Calculated properties

WS<sub>2</sub> (5 layers, AbA BcB CaC AbA BcB stacking order), sites labeled bottom to top, uppercase for anions and lowercase for cations by LDA (remark: not checked against measurements) -> spacing between the facing atomic planes of layers 1 and 2 (from the bottom) 2.937 Å, spacing between the facing atomic planes of layers 2 and 3 (from the bottom) 2.943 Å, spacing between the facing atomic planes of layers 3 and 4 (from the bottom) 2.943 Å, spacing between the facing atomic planes of layers 4 and 5 (from the bottom) 2.937 Å